Calculated properties

- interstitial Ir in amorphous TiO2, q = +3, cell-to-cell mean: DFT (r2SCAN) (remark: not checked against measurements; a learned potential made the glass) E_m for migration 10 Å away from the lowest-energy site 3.27 eV
- rock-salt ZrN in Fm-3m, Ni on Zr's site: RPBE (remark: not checked against measurements) P_min, lowest principal value of the elastic dipole tensor P_ij (P > 0 for expansion) -2.1 eV, intermediate principal elastic dipole component (sign convention: positive = expansive) -2.1 eV, highest principal component of the elastic dipole tensor, P_max (positive for expansion of the host) 2.4 eV
- m-HfO2, Li_i–Ca_Hf pair, charge 0, spin 1/2, about C1 symmetry, nucleus: Hf with 7 O at 2.05 to 2.24 Å, 2.12 Å from the atom with the most spin: hybrid DFT (HSE06) (remark: this charge is never the stable one; the isotropic part lacks core polarization) isotropic hyperfine coupling constant of ¹⁷⁷Hf -15.3 MHz, ¹⁷⁷Hf dipolar HFC A_dip (A∥ = A_iso + 2A_dip) -0.58 MHz
- a-InGaZnO (In:Ga:Zn = 1:1:4), Zn atom (neighbours O at 1.92, 2.00 and 2.02 Å; H at 1.67 Å; nearest metal Zn at 2.86 Å; 1.67 Å from the defect) at interstitial H (charge -1; as H on metal; nearest metals Zn at 1.7 Å, In at 2.0 Å, Zn at 2.8 Å, In at 3.3 Å and Zn at 3.4 Å): LAK on r²SCAN geometries (remark: such values missed their lab check; a learned potential made the glass; usually not the lowest form at this charge) C_Q(⁶⁷Zn) 26.8 MHz, η (EFG) 0.45
- AlH3(N(CH3)3) adsorbate on Rh(111) predosed with 11.9 Al per square nanometre, 1.01 nm² surface supercell: RPBE//rev-vdW-DF2 (remark: the same calculation in rev-vdW-DF2 missed its lab check on clean surfaces; it may split as it lands; the search may have missed a lower arrangement of the layer) ΔΔE_ads vs. clean surface (positive = weaker binding) 1.94 eV
- a single Os adatom on bare β-Si3N4(0001): DFT-PBEsol (remark: the same calculation in r2SCAN+rVV10 missed its lab check on barriers; the surface is metastable, as it has a lower form) adatom migration barrier for hopping in the most favorable direction 3.244 eV
- gas-phase dissociative ionization e⁻ + SeMe(OtBu) → SeMe⁺ + OtBu + 2 e⁻: r²SCAN-D4//ωB97X-D3(BJ) (remark: not checked against measurements) thermodynamic threshold (T = 0 K) 10.95 eV
- initially bare α-Al2O3(1-102), after replacing 8.2 O per nm² by S, surface unit cell of 1.22 nm²: r²SCAN+rVV10 (remark: a rebuilt layer, which a real surface needn't reach) surface-modification-induced change in vacuum level relative to the electrostatic potential at the slab center 2.19 eV
- gas-phase oxidative addition of SiHCl3 to PtCl2(CO) to form PtH(SiCl3)Cl2(CO): ωB97X-D3(BJ) Hirshfeld atomic charge on platinum in reactant 1 0.41 e, bond distance d(Si–H) (reactant 2, reacting bond) 1.47 Å, Mayer bond order of the reacting Si-H bond in the second reactant 0.94, silicon partial charge in reactant 2 (Hirshfeld scheme) 0.35 e
- Nb substituting for one Ti atom 1.3 Å beneath the Si-terminated (021) surface of C49-TiSi2, a < c < b axis convention: r²SCAN+rVV10 on rescaled rev-vdW-DF2 geometries (remark: the same calculation in rev-vdW-DF2 missed its lab check on pure metals; the real surface would probably be partly covered by its own adatoms) substitution energy E_sub (Nb on the Ti site, elemental solid reference states) 0.20 eV, ΔE_seg (this site minus the equivalent site at 4.5 Å depth) -0.06 eV
- Cu in Fm-3m, substitutional Ti-F pair (both on Cu sites), supercell with 108 lattice sites: DFT (r2SCAN) (remark: not checked against measurements; only an order of magnitude, with no vibrational entropy) log₁₀ K_pair at 100 °C (dilute-limit equilibrium ratio of pair concentration to the product of isolated-solute concentrations, all per host atom) 10.8, log₁₀ K_pair at 400 °C (dilute-limit equilibrium ratio of pair concentration to the product of isolated-solute concentrations, all per host atom) 6.0
- transition state 1 of the Sn(OH)2F-OSn(OH)3 + HF2⁻ reaction in water (Sn–O scission, cluster model of SnO2), 3 further explicit waters, etchant at 1 mol/L, a path on which the metal first binds the new group; at this point: Sn-F forms and H transfer: B3LYP-D4/C-PCM Sn(central)–O(leaving) bond length 2.123 Å, absolute value of the imaginary frequency 57 cm⁻¹, bond-forming Sn–F distance 3.156 Å, ∠(forming bond, bond to LG) 91 °